Task: estimate the hybrid DFT (HSE06) result for a slab cut parallel to the (10-11) plane of iron monostannide (thickness of about 8 Å, with substitution of the outermost Sn by Ge).
Answer: calculated Eg 0.00 eV

Q: What does DFT (r2SCAN) give for UIr2Ge2(1 0 0) [P4/nmm] (thickness t = 8.3 Å) (remark: not the ground state)?
A: The DOS within ~0.2 eV of EF is 0.731 states/eV per atom, the near-EF spin polarization is 38.18 % and the maximum spin magnetic moment on a single atom is 2.112 μB.

Task: estimate the DFT-PBEsol result for a P dopant on a S site (next to 1 Cu and 3 Ti) in Cu2CoTi3S8 [R-3m] (1 out of 16).
Answer: substitution energy E_sub 1.45 eV

Task: estimate the mTASK result for an As dopant on a P site (site 2 of 2) in KNaMg2P2 [P4mm] (1 out of 8).
Answer: calculated maximum gap around the Fermi energy 3.595 eV and calculated occupied-unoccupied gap 3.595 eV